Calculated properties

a mean-field microkinetic model on r2SCAN+rVV10//rev-vdW-DF2 (worse than guessing on published processes) predicts that thermal ALD of Ir on Ir(100) from Ir(CH2CHCHCH2)Cp, then O3, then H2 (doses: 10 Pa for 2 s then 100 Pa for 10 s then 100 Pa for 10 s, with 5 s purges) (remark: this model missed its lab check; the model has no sink for the precursor's carbon, so any that stays limits growth; no sign that the precursor is stable) has an atomic layer deposition window, upper temperature (scanned 50–400 °C) of 400 °C.
a mean-field microkinetic model on r2SCAN+rVV10//rev-vdW-DF2 (worse than guessing on published processes) gives Pt-on-Pt(111) thermal ALD (Pt(CH<sub>3</sub>)<sub>2</sub>(cod) → H<sub>2</sub>O<sub>2</sub>) (doses: 10 Pa for 2 s then 100 Pa for 10 s, with 5 s purges, cod: 1,5-cyclooctadiene) (remark: this model missed its lab check; the precursor already loosens a ligand as it lands; the model has no sink for the precursor's carbon, so any that stays limits growth; no sign that the precursor is stable; saturation is unsure, as dense layers rebuild the surface) an atomic layer deposition window, upper temperature (scanned 50–400 °C) of 400 °C.
a mean-field microkinetic model on rev-vdW-DF2 (worse than guessing on published processes) predicts that Cu growth on Cu(111) by thermal ALD with Cu(hfac)2 and CH<sub>3</sub>CH<sub>2</sub>OH pulses, in that order (doses: 10 Pa for 2 s then 100 Pa for 10 s, with 5 s purges, hfac: hexafluoroacetylacetonate) (remark: this model missed its lab check; the precursor already loosens a ligand as it lands; the model has no sink for the precursor's carbon, so any that stays limits growth; no sign that the precursor is stable) has an atomic layer deposition window, upper temperature (scanned 50–400 °C) of 100 °C.